DFT results

| formula | space group | case | method | result |
|---|---|---|---|---|
| Hf$_{2}$CoSn | No. 11 | - | HSEsol+SOC | density of states within about 0.2 eV of the Fermi level 0.525 states/eV per atom |
| Mg$_{3}$Y$_{4}$Ru$_{2}$ | No. 10 | (110) facet, t$_{film}$ = 3.4 Å | AM05 | density of states within about 0.2 eV of the Fermi level 0.855 states/eV per atom |
| ScCoC$_{2}$ | - | (100)-oriented film, thickness ≈ 12 Å | HSE06 | density of states within about 0.2 eV of the Fermi level 0.124 states/eV per atom |
| Cu4As | I4/m | - | GGA-PBEsol | density of states within about 0.2 eV of the Fermi level 0.296 states/eV per atom; shear modulus (Hill average) 38.04 GPa; Young's modulus (Hill average) 104.8 GPa; elastic constant C11 189.3 GPa; elastic constant C12 118.3 GPa; elastic constant C13 122.4 GPa |